First-principles data

When SrSb$_2$O$_4$ (C2/m) is calculated with HISS+SOC, the theoretical band gap is 4.3 eV. When TaNb3S8 (C2/m) is calculated with DFT (LDA), the theoretical band gap is 0.0 eV.